* the gas-phase reaction TeH(SiH3) → TeH + SiH3: PBE0-D3(BJ) Te-Si distance to the leaving ligand in the reactant 2.495 Å, total Wiberg-Mayer bond order to the leaving ligand 1.04, relaxed force constant of the bond that breaks 167 N/m, Bader charge on the leaving ligand in the reactant 0.45 e, electronic dissociation energy to unrelaxed fragments 292 kJ/mol